Computed values

TaSe2 in Cmce, sheet, 3 layers; HSE06+D3(BJ); calculated bandgap 0.00 eV [lab value: bulk TaSe2 (phase not stated): band gap 0 eV (a metal, no gap)]
arsenopyrite-type FeAsTe (010), 6.0 Å film; r²SCAN; electron affinity 4.99 eV
Rb2RuCl4Br2 in I4/mmm; r²SCAN (remark: doubtful: the run may have ended in a false, metastable or unconverged electronic or spin state); D(E) averaged from about 0.4 eV below to about 0.4 eV above E$_{F}$ 0.340 states/eV per atom; spin polarisation in the vicinity of the Fermi level -99.35 %
VW$_{3}$N$_{4}$ in Pmm2, No. 25, neutral N vacancy (next to 2 V and 4 W), 32-atom cell, from the pure elements; r2SCAN+SOC; formation energy 0.93 eV
ScTi$_{2}$PtN in I4/mcm, No. 140, neutral Pt vacancy, 30-atom cell; r²SCAN; D(E) averaged from about 0.4 eV below to about 0.4 eV above E$_{F}$ 0.551 states/eV per atom
Ti$_{4}$Fe$_{2}$As$_{3}$ (010) in Amm2, No. 38, 22.1 Å film; SOGGA (remark: doubtful); magnetic moment per atom 0.34 μB/atom
Sc$_{3}$SiSe$_{2}$ in C2/c, No. 15; r²SCAN; D(E) averaged from about 0.4 eV below to about 0.4 eV above E$_{F}$ 0.319 states/eV per atom
La$_{4}$SbAs$_{2}$Te in P2/m, No. 10, Br replacing Te, 1 in 4; SevenNet-l3i5 (machine-learned potential); ΔE$_{sub}$ -0.20 eV
Ca$_{2}$Cr$_{2}$O$_{5}$ in Cm, No. 8, Mg replacing Cr (4-fold site), 1 in 8; HSE06 (remark: not the ground state); calculated largest E$_{g}$ near the Fermi energy 2.261 eV; calculated ε(lowest unoccupied) − ε(highest occupied) 2.261 eV; total magnetic moment per cell 20 μB; highest spin moment of any atom 2.558 μB
magnesium aluminate in Cmcm, No. 63, Ag replacing Al, 1 in 12; HSE06; ΔE$_{sub}$ 10.34 eV
NiAu$_{5}$In$_{4}$ (110) in C2/m, No. 12, 11.8 Å film; SG4; D(E) averaged from about 0.2 eV below to about 0.2 eV above E$_{F}$ 0.436 states/eV per atom
MgGa$_{5}$ in R32, No. 155, neutral Mg vacancy, 24-atom cell; LDA; D(E) averaged from about 0.4 eV below to about 0.4 eV above E$_{F}$ 0.372 states/eV per atom
Pd$_{5}$CuSe$_{8}$ in I$\bar{4}$m2, No. 119, neutral C interstitial, 28-atom cell; BEEF-vdW; D(E) averaged from about 0.4 eV below to about 0.4 eV above E$_{F}$ 0.488 states/eV per atom
Al$_{2}$CS in P$\bar{4}$m2, No. 115, Ge replacing C, 1 in 8; HSE06; calculated ε(lowest unoccupied) − ε(highest occupied) 0.499 eV
CrRh$_{7}$ in Fm$\bar{3}$m, No. 225, Mn replacing Cr, 1 in 4; r²SCAN; a 7.591 Å; mean dopant–neighbour distance over the 12 closest atoms 2.702 Å; relative change in mean atomic volume 0.060 %
ZrMnIrGe in F$\bar{4}$3m, No. 216; r²SCAN; cell volume per atom 14.9 A^3/atom